Simulation summary

formula & space group & system & functional & remark & work function [eV] \\
\hline
SrIrBN (100) & P4/nmm, tetragonal & t$_{film}$ = 13.1 Å & DFT (r2SCAN) & - & 3.5 \\
Y$_3$NiIn$_5$ (10$\bar{1}$0) & P$\bar{6}$2m, hexagonal & t$_{film}$ = 12.8 Å & vdW-DF-cx & - & 3.3 \\
LaZrPd$_2$Sb$_2$ (10$\bar{1}$0) & P$\bar{3}$m1, trigonal & t$_{film}$ = 7.9 Å & r2SCAN+SOC & - & 4.3 \\
Ca$_2$Cu$_2$Ga & - & (100) surface slab, t ≈ 8 Å, outermost Ca atoms replaced with Mg & hybrid DFT (HSE06) & - & 4.2 \\
Co$_2$Pt$_3$ (110) & I4/mmm, tetragonal & t$_{film}$ = 3.8 Å & HSE12s & - & 5.1 \\
CoPt$_3$ (110) & Pmmm, orthorhombic & t$_{film}$ = 6.6 Å & DFT (r2SCAN) & - & 5.4 \\
LaCu$_2$F$_6$ (110) & C2/m, monoclinic & t$_{film}$ = 14.7 Å & WC & - & 5.2 \\
Ta8V & I4/mmm & (110) surface, 13.8 Å film & optB88-vdW & - & 5.1 \\
La$_6$PSb$_5$ (010) & C2/m, monoclinic & t$_{film}$ = 20.3 Å & HSEsol & - & 3.9 \\
PbCuF$_4$ (010) & C2/m, monoclinic & t$_{film}$ = 11.5 Å & DFT (PBEsol) & - & 6.8 \\
Mg$_5$Pt$_3$ (101) & I4/mcm, tetragonal & t$_{film}$ = 9.4 Å & r2SCAN+SOC & - & 3.7 \\
NiAu$_4$ (110) & I4/m, tetragonal & t$_{film}$ = 8.9 Å & mBEEF & - & 5.3 \\
Hf$_2$FePtSb$_2$ (110) & I$\bar{4}$2d, tetragonal & t$_{film}$ = 6.6 Å & DFT (PBEsol) & - & 4.2 \\
ordered Hf$_{0.8}$Ti$_{0.2}$C & - & (100) surface slab, ≈7-Å-thick layer, film plane {310} in the underlying cubic frame, outermost C exchanged for Ge & hybrid DFT (HSE06) & - & 3.7 \\
Hf2CrB6 & P6/mmm & (10-10) surface, 4.6 Å film & hybrid DFT (HSE06) & doubtful & 4.3 \\
Ti$_5$RhSb$_2$ (101) & I4/mcm, tetragonal & t$_{film}$ = 11.5 Å & r2SCAN+SOC & - & 3.8 \\